DFT results

formula & space group & case & method & remark & result \\
\hline
BN & P63mc & wurtzite structure, in shear on (0001) along [1-100], other stresses relaxed & HSE06 on r²SCAN geometries & the same calculation in r2SCAN missed its lab check; in r2SCAN an instability sets in before the peak & ideal shear strength (estimated at the r2SCAN peak strain) 78.2 GPa \\
gallium antimonide & F-43m, no. 216 & in shear on (001) along [100], other stresses relaxed & HSE06 on r²SCAN geometries & the same calculation in r2SCAN missed its lab check; a rough estimate, from a coarse k-mesh & ideal shear strength (estimated at the r2SCAN peak strain) 8.21 GPa \\
vanadium mononitride & Fm-3m, no. 225 & in shear on (110) along [1-10], other stresses relaxed & r²SCAN & this method missed its lab check; in r2SCAN the structure is unstable, or nearly so, even before it's strained; run without spin, though a magnetic state lies lower at the highest stress; earlier instabilities weren't tested & ideal shear strength τ_max (first peak of true stress vs. strain) 29.7 GPa; τ_ideal/G 0.126 \\